amorphous GeSe2, one NH3 molecule, at one cell's bottleneck, centred 2 Å from the nearest atom of the undisturbed glass, closest contact H to Se 2.40 Å, at the transition state / r2SCAN+rVV10 (remark: a learned potential made the glass; a lower path may be missing; the top is approximate, as no saddle converged) / Bader charge of the molecule 0.04 e / longest bond length in the molecule 1.025 Å / largest displacement of an atom of the glass 1.33 Å / strain energy of the glass 0.81 eV
GaAlAs2 (P-4m2) with Mg on 12.5% of the Al sites (1.4×10²¹ cm⁻³), ordered alloy, periodic array of neutral dopants, at the undoped r2SCAN lattice, no spin-orbit coupling / HSE06 on r2SCAN geometries (remark: this method missed its lab check) / calculated change in the band gap (undoped host with as many holes in jellium) -0.009 eV / rise of the absorption edge (undoped host with as many holes in jellium) 0.376 eV / optical effective mass (undoped host with as many holes in jellium) 0.494 m_e / unscreened plasma energy (undoped host with as many holes in jellium) 1.95 eV
gas-phase ligand exchange Ru(acac)2(CO)2 + AlH3 → RuH(acac)(CO)2 + AlH2(acac), acac: acetylacetonate / PBE0-D3(BJ) on a saddle from the learned potential OrbMol-v2 (remark: not checked against measurements; DFT didn't confirm this saddle) / transition-state electronic energy relative to the separated reactants (singlet path, step 2 of 2) -180.3 kJ/mol
amorphous In-Zn oxide (In:Zn = 1:1), In atom (bonded to 6 O; 3.96 Å from the defect) at interstitial H (charge +1; as a hydroxyl; nearest metals In at 2.6 Å, In at 2.6 Å, In at 2.8 Å, Zn at 2.9 Å and Zn at 3.1 Å) / HSE06 on r2SCAN geometries (remark: such values missed their lab check, which had only other elements; a learned potential made the glass) / quadrupole coupling C_Q of ¹¹⁵In -210 MHz
4H-SiC in P63mc, Au on Si's site, 4H polytype, charge -2, spin 1/2, on the hexagonal site of Si, about Cs symmetry, nucleus: Si with 4 C at 1.84 to 1.90 Å, 3.07 Å from the atom with the most spin, mean of 2 alike / DD-PBE0 on HSE06 geometries / net spin on the atom (in its Voronoi cell) 0.021 electrons
reactant complex of the gas-phase ligand exchange Rh(hfac)(CO)2 + BH3 → RhH(CO)2 + BH2OC(CF3)(CHC(CF3)(O)), singlet; hfac: hexafluoroacetylacetonate / ωB97X-D3(BJ) / B-O distance (bond that the reaction forms) 3.27 Å / B-O Mayer bond order (bond that the reaction forms) 0.00
thermal ALD of Mo on Mo(111) from MoCp(CO)2(NO), then O3, doses: 10 Pa for 2 s then 100 Pa for 10 s, with 5 s purges / a mean-field microkinetic model on optB88-vdW//rev-vdW-DF2 (worse than guessing on published processes) (remark: this model missed its lab check; the growth of metal is probably false, as such processes give oxides; the precursor already loosens a ligand as it lands; the model has no sink for the precursor's carbon, so any that stays limits growth; saturation is unsure, as dense layers rebuild the surface) / lowest temperature of the ALD window (scanned from 50 to 400 °C) 350 °C
H-free amorphous silicon oxycarbide (9% C) with one extra Ni atom, total charge +2, E_F halfway between the band edges, sample mean over cells with the metal at each cell's lowest-energy site / DD-PBE0 on r2SCAN geometries (remark: not checked against measurements; the glass is a bond-switching model) / solution energy (against a free Ni atom) -0.75 eV